Computed values

TaNb3O8 in Immm by r2SCAN -> formation enthalpy -2.78 eV/atom
In6BiSb2Se3 in C2/m by PET-MAD-S 1.6 (machine-learned potential) -> formation enthalpy -0.33 eV/atom
MgZnVO4 in Imma by r2SCAN -> formation enthalpy -2.44 eV/atom
Ti4N in Pm-3m by PET-MAD-S 1.6 (machine-learned potential) -> formation enthalpy -0.85 eV/atom
Hf5ZrFeAs2 in Amm2 by PBEsol -> formation enthalpy -0.68 eV/atom
Sc4CNO2 in I4/mmm by HSE06 (remark: doubtful: it includes the strain energy of another functional's geometry) -> formation enthalpy -2.36 eV/atom
Ba2IrRh3Ga10 in Cm by HSE06 -> formation enthalpy -0.66 eV/atom
Sc4Pt2AuAg in R-3m by r2SCAN -> formation enthalpy -0.97 eV/atom